At the r²SCAN, from the optical spectrum level, tetragonal PuIn (P4/mmm, tetragonal) shows a plasma energy of the free electrons of 2.35 eV.

At the r²SCAN+rVV10, from the optical spectrum level, tetragonal Sc2Mo (P4/nmm, tetragonal) shows a plasma energy of the free electrons of 2.82 eV.

According to r²SCAN, from the optical spectrum, hexagonal Ba4Zn3Ga5 (P-6m2, hexagonal) has a plasma energy of the free electrons of 3.76 eV.

At the r²SCAN, from the optical spectrum level, hexagonal SrZn5 (P6/mmm, hexagonal) shows a plasma energy of the free electrons of 6.05 eV.

According to r²SCAN, from the optical spectrum, rhombohedral UHf3N4 (R-3m, rhombohedral) has a plasma energy of the free electrons of 5.62 eV.

According to r²SCAN, from the optical spectrum, tetragonal Sc2TiIr5B2 (P4/mbm, tetragonal) has a plasma energy of the free electrons of 3.46 eV.

According to r²SCAN, from the optical spectrum, orthorhombic NbRuB (Pmma, orthorhombic) has a plasma energy of the free electrons of 3.29 eV.

At the r²SCAN, from the optical spectrum level, AuZn2 (I4/mmm) shows a plasma energy of the free electrons of 8.67 eV.

At the r²SCAN, from the optical spectrum level, cubic Tb4PtGa12 (Im-3m, cubic) shows a plasma energy of the free electrons of 3.64 eV.

At the r²SCAN, from the optical spectrum level, PaSc2Fe (Cmcm) shows a plasma energy of the free electrons of 2.38 eV.

At the r²SCAN, from the optical spectrum level, BaScO3 (Pm-3m) shows a plasma energy of the free electrons of 2.52 eV.

At the r²SCAN, from the optical spectrum level, orthorhombic Mn5Ir (Cmmm, orthorhombic) shows a plasma energy of the free electrons of 3.36 eV.

At the r²SCAN, from the optical spectrum level, monoclinic Sr2Pt2In (C2/c, monoclinic) shows a plasma energy of the free electrons of 2.41 eV.

According to r²SCAN, from the optical spectrum, rock-salt ThN (wavelength: 633, thickness: 10) has a plasma energy of the free electrons of 6.67 eV.

At the PBEsol, from the optical spectrum level, hexagonal ScTe (P6_3/mmc, hexagonal) (wavelength: 555, thickness: 200) shows a plasma energy of the free electrons of 2.31 eV.

According to r²SCAN, from the optical spectrum, Ta2CrB6 (P6/mmm) has a plasma energy of the free electrons of 5.65 eV.

At the r²SCAN+rVV10, from the optical spectrum level, orthorhombic CaAu (Cmcm, orthorhombic) shows a plasma energy of the free electrons of 4.91 eV.

According to r²SCAN+rVV10, from the optical spectrum, Sr5In2Bi6 (Pbam) has a plasma energy of the free electrons of 1.47 eV.

According to r²SCAN+rVV10, from the optical spectrum, orthorhombic CuAsTe (Pnma, orthorhombic) has a plasma energy of the free electrons of 1.85 eV.

According to r²SCAN, from the optical spectrum, tetragonal Mo3Si (P4_2/nbc, tetragonal) has a plasma energy of the free electrons of 2.35 eV.

At the r²SCAN, from the optical spectrum level, tetragonal TiMo7 (P4/mmm, tetragonal) shows a plasma energy of the free electrons of 6.71 eV.

At the r²SCAN, from the optical spectrum level, trigonal NaAg2Te2 (P-3m1, trigonal) shows a plasma energy of the free electrons of 2.78 eV.

At the r²SCAN, from the optical spectrum level, Sr4Zn3Ge (Pmm2) shows a plasma energy of the free electrons of 2.70 eV.

At the r²SCAN, from the optical spectrum level, TiWTc2 (Fm-3m) shows a plasma energy of the free electrons of 4.21 eV.

At the r²SCAN, from the optical spectrum level, Mn2Fe3Al4 (P-3m1) shows a plasma energy of the free electrons of 5.30 eV.

According to r²SCAN, from the optical spectrum, Co2TiSi (Fm-3m) has a plasma energy of the free electrons of 2.98 eV.

According to PBEsol, from the optical spectrum, cubic ZnAl5O8 (F-43m, cubic) (wavelength: 633, thickness: 10) has a plasma energy of the free electrons of 3.01 eV.

At the r²SCAN, from the optical spectrum level, rhombohedral Y4Bi3Te (R-3m, rhombohedral) shows a plasma energy of the free electrons of 3.20 eV.

At the r²SCAN, from the optical spectrum level, monoclinic Zr4Ga2S (C2/m, monoclinic) shows a plasma energy of the free electrons of 3.42 eV.

At the r²SCAN+rVV10, from the optical spectrum level, MgNiIn4 (I4/mcm) shows a plasma energy of the free electrons of 5.12 eV.

According to r²SCAN, from the optical spectrum, cubic Ti6SnSb (Pm-3, cubic) has a plasma energy of the free electrons of 2.75 eV.

According to r²SCAN, from the optical spectrum, monoclinic CrTiTe4 (C2/m, monoclinic) has a plasma energy of the free electrons of 3.02 eV.